## TiN (100) (bare starting surface, added hydrogen coverage 8.4 nm⁻²), recoil ejection of TiH from the surface, one trajectory at 0 K in a 0.71 nm² cell, TiH recoiling as a unit along the outward normal with 8.8 eV, having 4 Ti-N and 1 Ti-H bonds to the surface and its Ti 2.78 Å under the highest atom
r²SCAN molecular dynamics results
surface-normal KE of TiH at 108.99 fs: 0.76 eV
surface-normal KE of TiH at 138.99 fs: 0.57 eV
surface-normal KE of TiH at 174.99 fs: 0.42 eV
surface-normal KE of TiH at 216.99 fs: 0.32 eV